Computed values

With DFT (r2SCAN), we obtain for orthorhombic Sr3Pt2Ga9 (space group Immm) a plasma energy ħω_p of 3.55 eV, a root-mean-square Fermi velocity of 5.33 ×10⁵ m/s, a ρ0 × λ of 22.2 ×10⁻¹⁶ Ω m², a minimum unscreened plasma frequency of 2.36 eV, a ħω_p (max) of 4.30 eV and a resistivity scaling figure of merit ρλ for the best axis of 15.7 ×10⁻¹⁶ Ω m².

With DFT (r2SCAN), we obtain for orthorhombic CaIn4Ga2 (space group Cmmm) a plasma energy ħω_p of 5.81 eV, a root-mean-square Fermi velocity of 8.35 ×10⁵ m/s, a ρ0 × λ of 13.2 ×10⁻¹⁶ Ω m², a minimum unscreened plasma frequency of 5.58 eV, a ħω_p (max) of 6.10 eV and a resistivity scaling figure of merit ρλ for the best axis of 12.1 ×10⁻¹⁶ Ω m².

Calculations on tetragonal GdCuSb2 (space group P4/nmm) with DFT (r2SCAN) yield a plasma energy ħω_p of 4.60 eV, a root-mean-square Fermi velocity of 7.51 ×10⁵ m/s, a ρ0 × λ of 20.6 ×10⁻¹⁶ Ω m², a minimum unscreened plasma frequency of 2.00 eV, a ħω_p (max) of 5.45 eV and a resistivity scaling figure of merit ρλ for the best axis of 15.4 ×10⁻¹⁶ Ω m².

With DFT (r2SCAN), we obtain for monoclinic ZnSc6Se5 (space group C2/m) a plasma energy ħω_p of 3.34 eV, a root-mean-square Fermi velocity of 4.91 ×10⁵ m/s, a ρ0 × λ of 22.0 ×10⁻¹⁶ Ω m², a minimum unscreened plasma frequency of 3.18 eV, a ħω_p (max) of 3.42 eV and a resistivity scaling figure of merit ρλ for the best axis of 20.7 ×10⁻¹⁶ Ω m².

With DFT (r2SCAN), we obtain for rhombohedral Mg3Ag4In (space group R-3m) a plasma energy ħω_p of 7.62 eV, a root-mean-square Fermi velocity of 13.2 ×10⁵ m/s, a ρ0 × λ of 11.5 ×10⁻¹⁶ Ω m², a minimum unscreened plasma frequency of 7.31 eV, a ħω_p (max) of 7.77 eV and a resistivity scaling figure of merit ρλ for the best axis of 10.9 ×10⁻¹⁶ Ω m².

With DFT (r2SCAN), we obtain for HoPdGa2 (space group Cmcm) a plasma energy ħω_p of 4.52 eV, a root-mean-square Fermi velocity of 6.24 ×10⁵ m/s, a ρ0 × λ of 15.7 ×10⁻¹⁶ Ω m², a minimum unscreened plasma frequency of 4.43 eV, a ħω_p (max) of 4.66 eV and a resistivity scaling figure of merit ρλ for the best axis of 13.9 ×10⁻¹⁶ Ω m².

With DFT (r2SCAN), we obtain for tetragonal Cu2AgAu (space group P4/mmm) a plasma energy ħω_p of 8.25 eV, a root-mean-square Fermi velocity of 11.8 ×10⁵ m/s, a ρ0 × λ of 8.93 ×10⁻¹⁶ Ω m², a minimum unscreened plasma frequency of 8.12 eV, a ħω_p (max) of 8.32 eV and a resistivity scaling figure of merit ρλ for the best axis of 8.83 ×10⁻¹⁶ Ω m².

With DFT (r2SCAN), we obtain for tetragonal Zr2Zn (space group I4/mmm) a plasma energy ħω_p of 4.05 eV, a root-mean-square Fermi velocity of 3.71 ×10⁵ m/s, a ρ0 × λ of 12.0 ×10⁻¹⁶ Ω m², a minimum unscreened plasma frequency of 3.33 eV, a ħω_p (max) of 4.37 eV and a resistivity scaling figure of merit ρλ for the best axis of 10.5 ×10⁻¹⁶ Ω m².